compound & case & theory & remark & contribution of the assigned motion to the band [%] \\
\hline
α-cristobalite SiO2(101) with 4.9 single silanols per nm² & band of the bend of OH bonded to Si (mixed with the Si-O stretch of OH bonded to Si; motion of the slab's own bonds; the higher in wavenumber of 2 such; one mode per cell) at the reacting site after the step Hf-O-H* + TiCl4 → Hf-O-TiCl3* + HCl (earlier: HfCl4 binds at O-H and loses Cl as HCl, then H2O replaces the grafted group's Cl with OH, releasing HCl (three times)), 1.6 nm² cell & r2SCAN+rVV10 & the product may have lower forms & 42 \\